Y4RuIr (space group C2/c) / DFT (r2SCAN) / real part of the relative permittivity at 633 nm 2.4 / dielectric loss factor ε″ at 633 nm wavelength 17